crystal & space group & case & functional & remark & electron effective mass [electron masses] \\
\hline
trigonal ordered Sc$_{0.25}$Al$_{0.75}$N & P3m1 & - & r²SCAN & - & 0.93 \\
tetragonal SrLaInO$_4$ & I4mm & - & PW91 & - & 0.77 \\
Ag2SnCSiO7 & P21/m & - & PBEsol & - & 0.44 \\
cubic ordered Rb$_{0.5}$K$_{0.5}$CaF$_3$ & Fm$\bar{3}$m & uniaxial [001] strain of +1% & r2SCAN+D4 & - & 0.54 \\
tetragonal Rb$_2$FCl & P4/mmm & - & PBEsol & - & 0.46 \\
monoclinic CsSrCl$_3$ & Cm & uniaxial [100] strain of +1.5% & optB88-vdW & doubtful & 0.40 \\
monoclinic ordered Mg$_{0.25}$Cd$_{0.5}$Zn$_{0.25}$O & Pm & - & PBE+D4 & - & 0.14 \\
SnSi3O8 & C2/m & +0.5% biaxial strain in the (100) plane & r²SCAN & - & 0.39 \\